First-principles data

α-AlF3 (11-20) surface, reaction Al* + 3 F* + 3 Hacac(g) → Al vacancy + Al(acac)3(g) + 3 HF(g) at a top Al atom (originally bonded to 5 F), 1.39 nm² surface cell / HSE06-D3(BJ)//r2SCAN+rVV10 (remark: r2SCAN+rVV10 missed its lab check on which materials etch) / ΔE_overall per atom removed: 2.74 eV
CoCl2 in its bulk form in R-3m, etch reaction CoCl2(s) + 2 CH3OH(g) → Co(OCH3)2(g) + 2 HCl(g) / rev-vdW-DF2//r2SCAN+rVV10 (remark: only r2SCAN+rVV10 has a lab check's verdict) / ΔE_overall per atom removed: 3.10 eV